First-principles data

* intermetallic Ag3CuIn8 in C222, no. 21, (001) in-plane biaxial strain of -4.5%: PET-MAD-S 1.6 (machine-learned potential) strain energy 26.50 meV atom⁻¹, mean in-plane normal stress in the tension-positive convention -4.518 GPa
* yttrium ruthenium silicide YRu3Si2 in P6/mmm, no. 191, (0001) in-plane biaxial strain of -2%: PET-OMAD-S (machine-learned potential) strain energy 8.282 meV atom⁻¹, mean in-plane normal stress in the tension-positive convention -4.481 GPa
* barium lead titanium oxide BaPbTi2O6 in Pmm2, no. 25, uniaxial strain ∥ [001]: +2%: SevenNet-0 (machine-learned potential) (remark: doubtful: it relaxed to a cell whose proportions differ from the given one's by over 8%) strain energy 0.134 meV atom⁻¹, tension-positive uniaxial stress 0.148 GPa
* potassium bismuth hafnium oxide KBiHf2O6 in Amm2, no. 38, (001) in-plane biaxial strain of +2.4%: PBE (remark: doubtful) strain energy 13.97 meV atom⁻¹
* wurtzite indium monoantimonide, uniaxial strain ∥ [1-100]: +1.6%: BLYP strain energy 1.350 meV atom⁻¹, tension-positive uniaxial stress 0.723 GPa
* HfSeTe, sheet, +2.4% biaxial strain in its plane: PBE strain energy 6.691 meV atom⁻¹, avg. in-plane σ2D (tension > 0) 1.137 N/m
* L10 MgIn, (110) in-plane biaxial strain of -1%: PET-OMat-S (machine-learned potential) (remark: doubtful: it relaxed to a cell whose proportions differ from the given one's by over 8%) strain energy 0.925 meV atom⁻¹, mean in-plane normal stress in the tension-positive convention -0.644 GPa
* orthorhombic magnesium germanium nitride in Pna21, no. 33, under biaxial strain of +3% in the (001) plane, other dimensions fixed: PET-OMat-S (machine-learned potential) strain energy 22.75 meV atom⁻¹, mean in-plane normal stress in the tension-positive convention 9.392 GPa
* gallium aluminum antimonide Ga5AlSb6 in Cm, no. 8, +3.6% shear, axes [010] and [100]: PBEsol strain energy 2.881 meV atom⁻¹, shear component of the stress tensor 0.894 GPa
* ZrW2Mo in P2/m, +3% shear strain between [001] and [010]: PET-OMat-S (machine-learned potential) strain energy 3.155 meV atom⁻¹, shear component of the stress tensor 1.994 GPa
* potassium sodium chloride K2NaCl3 in P-3m1, no. 164, (0001) in-plane biaxial strain of +0.75%: PBEsol strain energy 0.158 meV atom⁻¹, mean in-plane normal stress in the tension-positive convention 0.221 GPa
* RbOH (rubidium hydroxide) in P21/m, no. 11, (001) in-plane biaxial strain of +1.6%: PET-OMAD-S (machine-learned potential) strain energy 1.178 meV atom⁻¹, mean in-plane normal stress in the tension-positive convention 0.709 GPa
* SnSi5C6 in R3, no. 146, (0001) in-plane biaxial strain of -0.8%: MACE-MPA-0 (machine-learned potential) strain energy 2.220 meV atom⁻¹, mean in-plane normal stress in the tension-positive convention -3.989 GPa
* Sn2Ge5Si5 in P1, no. 1, +2.25% shear, axes [010] and [001]: PBEsol (remark: doubtful: it relaxed to a cell whose proportions differ from the given one's by over 8%) strain energy 1.260 meV atom⁻¹, shear component of the stress tensor 0.765 GPa
* In3Ga2P4As in R3m, no. 160, uniaxial strain ∥ [0001]: +1.5%: PBE strain energy 1.888 meV atom⁻¹, tension-positive uniaxial stress 1.683 GPa
* ordered Sn0.875Si0.125 in P3m1, no. 156, under biaxial strain of +1.5% in the (0001) plane, other dimensions fixed: SevenNet-0 (machine-learned potential) strain energy 4.382 meV atom⁻¹, mean in-plane normal stress in the tension-positive convention 1.307 GPa
* ordered Sn0.5Si0.5O2 in P2, no. 3, (001) in-plane biaxial strain of -1%: SevenNet-0 (machine-learned potential) strain energy 0.435 meV atom⁻¹, mean in-plane normal stress in the tension-positive convention -0.444 GPa
* AsF5 (arsenic(V) fluoride) in I4/m, no. 87, (001) in-plane biaxial strain of +1.6%: PBE+D3(BJ) strain energy -0.786 meV atom⁻¹, mean in-plane normal stress in the tension-positive convention 0.290 GPa
* Sn2Ge3Si3 in Cm, -2% uniaxial strain along [100]: PBEsol strain energy 4.026 meV atom⁻¹, tension-positive uniaxial stress -2.579 GPa
* ordered Ta0.25Nb0.75Co2 in R3m, no. 160, (0001) in-plane biaxial strain of +2%: PET-OMat-S (machine-learned potential) strain energy 12.19 meV atom⁻¹, mean in-plane normal stress in the tension-positive convention 7.493 GPa
* ordered CdS0.5Se0.5 in C2/m, no. 12, under biaxial strain of +1.5% in the (100) plane, other dimensions fixed: PET-OMat-S (machine-learned potential) strain energy 3.247 meV atom⁻¹, mean in-plane normal stress in the tension-positive convention 1.494 GPa
* Pd2NiGe2Si in P-4m2, no. 115, (001) in-plane biaxial strain of -2.4%: SevenNet-l3i5 (machine-learned potential) strain energy 4.780 meV atom⁻¹, mean in-plane normal stress in the tension-positive convention -2.036 GPa
* Sn2SiGe3 in P3m1, no. 156, (0001) in-plane biaxial strain of -0.75%: r2SCAN strain energy 1.633 meV atom⁻¹, mean in-plane normal stress in the tension-positive convention -1.215 GPa
* InAlNSb in Cm, no. 8, (010) in-plane biaxial strain of +2%: LDA (remark: doubtful: the k-mesh, or the interpolation on it, may be too coarse) strain energy 3.384 meV atom⁻¹, mean in-plane normal stress in the tension-positive convention 1.373 GPa